Simulation summary

Ru2GeSi [P4/mmm] (at p = 8 GPa) was studied in DFT (PBE), where its density of states within about 0.2 eV of the Fermi level equals 0.149 states/eV per atom and its mean Fermi velocity equals 8.943 10⁵ m/s.
Within DFT (PBEsol), Pd6InBBi [P-6] (using the Pd6AlBBi cell parameters) is found to have a density of states within about 0.2 eV of the Fermi level of 0.322 states/eV per atom.
Within DFT (LDA), Pd3Ag3Sn2 [Pmm2] (-2.4% biaxial strain in the (100) plane, other dimensions held) is found to have a density of states within about 0.2 eV of the Fermi level of 0.394 states/eV per atom.
Within DFT (PBE), Pt4GeSi3 [Pm] (+1% strain applied along the [010] axis) is found to have a density of states within about 0.2 eV of the Fermi level of 0.245 states/eV per atom, an energy relative to the unstrained cell of 0.625 meV/atom and a uniaxial stress, positive in tension of 1.226 GPa.
NiSb [Fm-3m] was studied in DFT (r2SCAN), where its density of states within about 0.2 eV of the Fermi level equals 0.616 states/eV per atom, its mean Fermi velocity equals 9.167 10⁵ m/s and its energy relative to the P63/mmc structure equals 299.7 meV/atom.
HfNbTiO6 [Imm2] was studied in DFT (PBEsol), where its density of states within about 0.2 eV of the Fermi level equals 0.714 states/eV per atom, its spin polarisation near the Fermi level equals 20.88 % and its largest spin moment on one atom equals 0.404 μB.
Within DFT (PBE), fluorite-type PtSn2 [Fm-3m] is found to have a density of states within about 0.2 eV of the Fermi level of 0.361 states/eV per atom and a mean Fermi velocity of 8.878 10⁵ m/s.
SrZn2Sb2 [P-3m1] was studied in WC, where its density of states within about 0.2 eV of the Fermi level equals 0.041 states/eV per atom.